First-principles data

- SrTiO3 in non-crystalline form, reaction Ti-O + H2 → Ti-H + H-O of one molecule with one Ti-O bond, at one 1.99 Å bond picked as typical, with the attacked Ti bonded to 5 O, and the leaving O to 2 Ti and 2 Sr at angles of 86°, 97° and 101° to the bond, with the molecule beside it, before it reacts: r2SCAN+rVV10 (remark: a learned potential made the glass) Bader charge of the attacked Ti 2.22 e, Bader charge of the leaving O -1.30 e, Bader charge of the molecule's attacking H -0.03 e, Bader charge of the transferred H 0.01 e